Simulation summary

[HSEsol] SrRuO3 (P21/m): calculated bandgap = 1.5 eV; vs observed: SrRuO3 (Pnma): band gap 0 eV (a metal, no gap)
[DFT (PBEsol)] Cd1 Pb6 Sn1 Te8 (P2/m, no. 10): calculated lowest direct band-gap energy E_dir = 0.424 eV
[DFT (PBEsol)] MoIr3Mn2 (C2/m) (remark: not the ground state): polycrystalline longitudinal sound velocity = 5.248 km/s, transverse wave speed cT in a polycrystalline solid = 3.095 km/s, θD from the mean sound velocity = 430.5 K
[DFT (PBEsol)] O3-NaScO2 (R-3m), +2.25% shear strain between [0001] and [1-100]: 50th-percentile optical transition energy = 8.076 eV, energy relative to the unstrained structure = 0.961 meV atom⁻¹, shear stress σs = 1.207 GPa
[DFT (LDA)] Nb2Pt2Se5Te3 (P3m1): electronic DOS in a window of about ±0.4 eV centered on the Fermi energy = 0.514 states/eV per atom
[DFT (r2SCAN)] Re1 Ru2 Sb1 (Fm-3m, no. 225), on the lattice of MnRu2Sb: net spin moment = 1.0 μB per atom
[r²SCAN+D3(BJ)] C6H7N3O3 (P2_1/c, no. 14), +1.6% biaxial strain in the (001) plane: hole effective mass (harmonic mean over directions) = 5.450 m_0, energy relative to the unstrained structure = 0.394 meV atom⁻¹, half-trace of the in-plane stress tensor (compression negative) = 0.530 GPa
[OFR2] MnFe5Cd4 (P4/mmm) (remark: doubtful: it includes the strain energy of another functional's geometry): heat of formation = 0.3 eV/atom